Computed values

formula	space group	case	method	remark	result	experiment
rhombohedral PtB	No. 166	H at an interstitial site	r2SCAN	-	binding energy of one added H atom -0.28 eV; volume that one added H atom takes up 5.2 Å³; change of the cell's net moment with one H atom added 0.00 μB	-
orthorhombic Cu4LaSi2 (041)	No. 65	-	r2SCAN	on (041), next to La and Si	barrier to splitting adsorbed N2 in r2SCAN 1.31 eV; barrier to splitting gaseous N2 in r2SCAN 1.04 eV; energy of N2's fragments side by side in r2SCAN -0.62 eV; transition-state energy for splitting N2 in r2SCAN 1.045 eV	-
triclinic WCuO4	No. 2	-	r2SCAN+U+rVV10	-	density 7.87 g/cm³; energy above competing phases -19 meV/atom	density = 7.5 g/cm³ (298 K)
cubic SnBaO3	No. 221	-	HSE06 with spin-orbit coupling where it matters, at 300 K	-	density-of-states mass of the electrons in HSE06 0.20 mₑ	-
Ca3Ga3N5	P-1	-	PBEsol	-	mean surface energy of the equilibrium shape 1.10 J/m²; share of the equilibrium shape on its main form of face 19 %; flatness of the equilibrium shape 1.06; elongation of the equilibrium shape 1.29; sphericity of the equilibrium shape 0.91; formation energy of a 5 nm particle -0.648 eV per atom	-
perovskite VNdO3 (21-1)	-	-	r2SCAN+U+rVV10	4f levels left out	ionization energy 4.31 eV	-
triclinic RhAg18N6Se5O18 (10-1)	No. 1	-	r2SCAN	may be polar	surface energy 0.48 J/m2	-
rhombohedral SnAu5	No. 155	-	r2SCAN	-	net magnetic moment 0.00 μB/atom	-
rhombohedral In6TeO12	No. 148	-	HSE06	-	formation energy -1.51 eV/atom	-
BaCaGdNbO6	P222	-	HSE06	-	theoretical least direct gap 4.58 eV; theoretical band gap with spin-orbit coupling 4.55 eV	-
trigonal Cu2Ni7	No. 162	-	r2SCAN	-	bulk modulus 205 GPa	-
MgAl2H8	P-3m1	-	r2SCAN+rVV10	-	volume 12.2 Å³/atom	-